DFT results

TaF₃ [No. 2]
functional: r2SCAN+rVV10
calculated energy gap: 0.70 eV

SiB2O5 [P21]
functional: PBE
calculated energy gap: 6.50 eV

CuLiS [No. 70]
functional: HSE06
calculated energy gap: 2.66 eV
measured: CuLiS (phase not stated): optical gap 2.0 eV (indirect transition assumed, sputtered film, optical transmission and reflection)

RbSrF3 [R-3]
functional: HSE06
calculated energy gap: 7.98 eV